DFT results

crystal & space group & system & theory & remark & result \\
\hline
β-Si3N4 & P63/m & interstitial O next to interstitial O, charge -1, spin 1/2, about C1 symmetry, nucleus: N with 3 Si at 1.68 to 1.73 Å, 2.39 Å from the atom with the most spin & DD-PBE0 on HSE06 geometries & - & isotropic ¹⁴N hfcc 18.9 MHz; ¹⁴N anisotropic hyperfine constant b (A∥ = a + 2b) 3.71 MHz; ¹⁴N nuclear quadrupole coupling constant -1.84 MHz; atomic spin population (Voronoi partitioning) 0.066 electrons \\
wurtzite AlN & P63mc & B on Al's site next to a vacancy of Al, charge -2, spin 1/2, about C1 symmetry, nucleus: N with 4 Al at 1.88 to 1.90 Å, 2.91 Å from the atom with the most spin & r2SCAN on HSE06 geometries & in a test radical the isotropic part was over 25% off the all-electron value & isotropic ¹⁴N hfcc 3.11 MHz; ¹⁴N anisotropic hyperfine constant b (A∥ = a + 2b) 1.51 MHz \\